Calculated properties

amorphous InGaZnO4 of low density (4.75 g/cm³), O atom (neighbours Ga at 1.92 Å (which has 3 O), Zn at 2.09 Å (4 O), In at 2.22 Å (4 O), In at 2.25 Å (5 O); 2.49 Å from the defect) at an O vacancy holding one H (charge +1; as H on metal; the missing O was bonded to 2 In and 1 Ga; nearest metals Ga at 1.7 Å, In at 2.0 Å, In at 2.4 Å, Ga at 3.3 Å and Zn at 3.8 Å) by HSE06 on r²SCAN geometries (remark: such values missed their lab check; a learned potential made the glass) => NQCC C_Q for ¹⁷O 3.47 MHz, EFG asymmetry parameter η 0.57